We ran VASP (PBE) and PyCCE on the NV defect in diamond (charge state −1, back Si, 0.8% C-13, 7% Si-29) with strain components (0, 0, +1) in percent and found that its a_iso(¹³C) at C1 is 102 MHz, its nuclear memory count per defect centre is 0.295, its free-induction decay time T_2* is 2.97 µs and its Hahn-echo coherence time T_2 is 1.23 ms. We ran VASP (HSE06) and PyCCE on the NV⁻ centre (side: Sn, back: Sn) in (+1.2, +0.6, 0)%-strained β-SiC with isotope fractions f(¹³C) = 5.82% and f(²⁹Si) = 1% and found that its a_iso(¹³C) at C1 is 121 MHz, its nuclear memory count per defect centre is 0.708 and its free-induction decay time T_2* is 1.11 µs. When ClV⁺ in strained 3C-SiC (ε = (+2, −2, −2)%, [¹³C] = 0.8%, [²⁹Si] = 7%) is calculated with our DFT code (PBE, 216 sites) and PyCCE, the a_iso(¹³C) at C1 is 42.3 MHz, the nuclear memory count per defect centre is 0.892, the free-induction decay time T_2* is 0.424 µs and the Hahn-echo coherence time T_2 is 1.08 ms.